formula  space group  case  method  result  lab value
iridium nickel silicide (IrNiSi)  No. 129  -  HSEsol  calculated band-gap energy 0.0 eV  -
zirconium titanium tantalum nitride (ZrTiTa2N4)  No. 25  (001) biaxial strain, ε = +1%  DFT-LDA  calculated band-gap energy 0.0 eV  -
C12H4F4Cl2Se2  P-1  -1% uniaxial strain along [010]  PET-MAD-S 1.6+D3(BJ) (machine-learned potential)  mean atomic volume 13 Å³ per atom  -
tetragonal Sr2FeMoO6  No. 139  -  GGA-PBEsol  net spin moment 0.4 μ_B/atom  saturation moment per atom 0.3 μB (double perovskite, polycrystal, reduced by Fe/Mo antisite disorder)